When MnFe3 [Pmma] ([100] axis strained by +4.5%, remaining dimensions unchanged) is calculated with DFT (PBEsol), the magnetic moment is 1.9 μ_B/atom. We ran HSE06 hybrid DFT on Hg2AgSb [Amm2] and found that its near-Fermi-level density of states (DOS, window half-width ≈ 0.2 eV) is 0.112 states/eV per atom. When Zr3CrIn2C2 [P3m1] is calculated with DFT (PBEsol), the heat of formation is -0.5 eV atom⁻¹. When BaMn3O4 [Cmmm] (in the BaCu3O4 lattice) is calculated with DFT (PBEsol) (remark: doubtful), the magnetic moment is 1.3 μ_B/atom. We ran rSCAN on FePt6Ag [P4/mmm] and found that its near-Fermi-level density of states (DOS, window half-width ≈ 0.2 eV) is 0.751 states/eV per atom, its spin polarization near the Fermi level is -1.61 % and its max. atomic spin moment m_s is 3.486 μ_B. When LaFeSnN [P4/nmm] (no spin) is calculated with r2SCAN meta-GGA, the V/N is 18 Å³ per atom. When CoRu5Sn6 [C2/m] ((001) in-plane biaxial strain of +2.4%) is calculated with DFT (PBEsol), the longest Ru bond length in the first coordination shell is 2.857 Å and the out-of-plane strain normal to (001) is -2.824 %. We ran r2SCAN meta-GGA on La3YLu2O9 [P3m1] (uniaxial strain ε = +1.5% along [0001]) and found that its V/N is 15 Å³ per atom. We ran DFT (PBEsol) on La2Ir3CdSi4 [P-4m2] (at 1.5 GPa) and found that its V/N is 18 Å³ per atom. When Pt5ZnSi [P4/mmm] is calculated with DFT (PBEsol), the lowest zone-center optical phonon frequency (negative if imaginary) is 60.95 1/cm. When BeHgZn2Se4 [R3m] is calculated with r2SCAN meta-GGA, the hole conductivity effective mass (directional harmonic mean) is 0.316 m0. When CuInSi2O6 [R3] (-0.5% biaxial strain in the (0001) plane) is calculated with HSE06 hybrid DFT, the conduction-band effective mass is 0.37 m0. We ran DFT (PBEsol) on Rb2Sn2O3 [R-3m] (+3.6% shear strain between [1-100] and [0001]) and found that its calculated band gap E_g is 0.9 eV. When HfTi2C2 [P3m1] (pressurized to 2.5 GPa) is calculated with DFT (PBEsol), the near-Fermi-level density of states (DOS, window half-width ≈ 0.2 eV) is 0.366 states/eV per atom. When Gd2Pd6In [P-3m1] ([0001] axis strained by +1.5%, remaining dimensions unchanged) is calculated with DFT (PBEsol) (remark: doubtful), the near-Fermi-level density of states (DOS, window half-width ≈ 0.2 eV) is 0.383 states/eV per atom. When ZrNbI6 [P-31m] (in the ZrVI6 lattice) is calculated with rev-vdW-DF2 (remark: doubtful: a missing or small moment may come from starting with too little spin, or none), the near-Fermi-level density of states (DOS, window half-width ≈ 0.2 eV) is 1.094 states/eV per atom. When HfSiO4 [I41/amd] (+0.5% biaxial strain in the (001) plane) is calculated with r2SCAN meta-GGA, the strain-induced change in total energy is 0.589 meV atom⁻¹ and the mean in-plane stress σ_∥ (positive = tensile) is 2.122 GPa. We ran HSE06 hybrid DFT on ZnSn2Se3 [I4/mmm] (remark: doubtful: it includes the strain energy of another functional's geometry) and found that its heat of formation is -0.4 eV atom⁻¹. When Pb3CdSeTe3 [Cm] ((001) in-plane biaxial strain of +2%) is calculated with DFT (PBEsol), the strain-induced change in total energy is 5.864 meV atom⁻¹ and the mean in-plane stress σ_∥ (positive = tensile) is 1.521 GPa. We ran r2SCAN+SOC on Zr5IrGa2 [I4/mmm] and found that its V/N is 19 Å³ per atom. We ran r2SCAN meta-GGA on BeCd4Te5 [I-4] and found that its polycrystalline shear modulus in the Voigt-Reuss-Hill approximation is 17.82 GPa, its polycrystalline Young's modulus (Hill) is 47.07 GPa, its elastic constant C11 is 62.96 GPa, its elastic constant C12 is 31.23 GPa and its elastic constant C13 is 36.44 GPa. We ran r2SCAN meta-GGA on MoRh6Sn [P4/mmm] ((001) in-plane biaxial strain of +2%) and found that its near-Fermi-level density of states (DOS, window half-width ≈ 0.2 eV) is 0.628 states/eV per atom, its strain-induced change in total energy is 13.22 meV atom⁻¹ and its mean in-plane stress σ_∥ (positive = tensile) is 7.125 GPa. We ran DFT-LDA on Ca8Pd [Fm-3m] and found that its bulk modulus K is 26 GPa. We ran DFT (PBEsol) on Mg2CuScSe4 [I-4] (pressurized to 6 GPa) and found that its V/N is 23 Å³ per atom.